L12 FePd₃ (311) surface, 3.5 Å thick film
functional: AM05
net spin moment: 1.07 Bohr magnetons per atom